DFT results

crystal, system, functional, remark, result
Si3N4 on Si(001), N atom (bonded to 3 Si at 1.76 to 1.79 Å; 4.3 Å into the amorphous Si3N4 from the interface) in a stack, HSE06 ΔSCF, atoms' shifts narrowly missed their lab check; one small model of the interface, N 1s CLS vs. mean BE inside a-Si₃N₄ 0.38 eV
adsorbate-free Ir(111), "N atom (in CH3N; bonded to C, and to 3 Ir of the surface) of the adsorbed product of the step NMe2* → NMe* + CH3* (earlier: NMe2 is adsorbed alone), adsorption density 0.98 nm⁻²", RPBE ΔSCF on r2SCAN+rVV10 geometries, not checked against measurements; the product may have lower forms, "core-level N 1s binding-energy shift (relative to N bonded to H and 2 C in gaseous HNMe2, after adding the adsorbate-free surface's work function) -1.21 eV"